[SevenNet-0 (machine-learned potential)] RuTiSr2O6 (P4/mmm, tetragonal), -0.75% biaxial strain parallel to (001): volume per atom = 12.3 Å³/atom
[r²SCAN] TaWC2 (R-3m): calculated energy gap = 0.00 eV
[PBE+D3(BJ)] Na2K2OCl2 (I4/mmm, tetragonal): conduction-band effective mass = 0.45 m_0
[EAM (force field)] TiCoCu2 (P4mm), +0.5% biaxial strain in the (001) plane (remark: doubtful: it relaxed to a cell whose proportions differ from the given one's by over 8%): ΔE vs. the undeformed cell = 0.131 meV atom⁻¹, direction-averaged in-plane stress σip (positive for tension) = 0.325 GPa